Computed values

With DFT-r2SCAN, we obtain for Mn2Pd4GaSn in R-3m a spontaneous magnetization of 0.83 T and a spin polarization at the Fermi level of -1 %. With DFT-r2SCAN, we obtain for monoclinic Ir2 Pt1 Rh8 in C2/m, #12 a DOS at the Fermi level of 1.16 per eV per atom. With DFT-r2SCAN, we obtain for monoclinic Ag2 Si4 Y3 in C2/m, #12 (remark: metallic, and in good metals electrons carry most of the heat) a Pugh's ductility index (B/G) of 1.67, a speed of sound (longitudinal) of 5.62 km s⁻¹, a shear sound velocity of 3.24 km s⁻¹, a Debye-averaged speed of sound of 3.60 km s⁻¹, a Debye temp. of 393 K and a κL,min of 0.91 W/(m K). Calculations on orthorhombic Bi2 S4 Sn1 in Pnma, #62 with r2SCAN+rVV10 yield a stiffness coefficient c44 of 30.0 GPa, a stiffness coefficient c55 of 18.5 GPa and a stiffness coefficient c66 of 18.7 GPa. With DFT-r2SCAN, we obtain for FrPbSn in P4/nmm an absorption cross section per unit volume of a small sphere in water from 400 to 700 nm of 13 μm²/μm³ and an absorption cross section per unit volume of a small sphere in water from 700 to 1350 nm of 9.4 μm²/μm³. With r2SCAN shifted to the HSE06 gap, we obtain for triclinic Cu1 Er2 O14 S2 Te2 in P-1, #2 a long-wavelength refractive index of 1.78, an optical permittivity ε_opt of 3.15, a n(589 nm) of 1.80, an optical birefringence (λ → ∞) of 0.086, a birefringence at 589 nm of 0.094 and a Vd of 57. Calculations on trigonal F1 K2 O2 Rh1 in P-3m1, #164 with DFT-r2SCAN yield a valence-band separation Ev1 − Ev2 of 0.87 eV. With r2SCAN+U, we obtain for monoclinic Co3 Li4 Mg1 O8 in C2/m, #12 a V/N of 8.2 A^3/atom. With DFT-r2SCAN, we obtain for rhombohedral O2 Rb1 Sm1 in R-3m, #166 a me* (∥ ab) of 0.59 m₀ and a me* along c of 0.62 m₀. Calculations on triclinic Br13 Mo6 Na1 in P-1, #2 with r2SCAN+U+rVV10 yield an avg. Bader charge (Na) of 0.88 e, an avg. Bader charge (Mo) of 0.97 e and an avg. Bader charge (Br) of -0.52 e. With DFT-r2SCAN, we obtain for tetragonal Cu1 In3 Pd4 in P4/mmm, #123 a 4d-projected electron count per Pd site in the occupied bands of 9.4, a barycentre of the filled part of the Pd 4d band referenced to the Fermi energy of -3.26 eV, a 3d-projected electron count per Cu site in the occupied bands of 9.8, a barycentre of the filled part of the Cu 3d band referenced to the Fermi energy of -2.34 eV, a 5s-projected electron count per In site in the occupied bands of 1.0 and a barycentre of the filled part of the In 5s band referenced to the Fermi energy of -6.82 eV. Calculations on tetragonal Pt4 Sn1 in I4/m, #87 with DFT-r2SCAN yield a mean Pt Bader volume of 16.8 Å3 and a mean Sn Bader volume of 13.6 Å3.